Computed values

[r2SCAN] CaRuFeSi2 (space group I-4m2), neutral silicon vacancy (V_{Si}), simulation box of 25 atoms (remark: doubtful: the cells may be in different spin or electronic states, so their differences needn't come from the stated change): mean density of states in a window of roughly ±0.4 eV centred on EF = 0.571 states/eV per atom
[PBEsol] HfCrSi (space group Pnma): mean density of states in a window of roughly ±0.4 eV centred on EF = 0.702 states/eV per atom
[optB88-vdW] Nb4WSi3 (space group I4/mcm): mean density of states in a window of roughly ±0.4 eV centred on EF = 0.575 states/eV per atom
[r2SCAN] D019 MoCo3, nickel atom occupying a molybdenum lattice site (Ni_{Mo}), 1 of 6 replaced (remark: doubtful): mean density of states in a window of roughly ±0.4 eV centred on EF = 0.836 states/eV per atom, spin polarization ratio near the Fermi energy = -25.81 %, cell spin magnetic moment = 15.72 Bohr magnetons, maximum local spin moment = 1.235 Bohr magnetons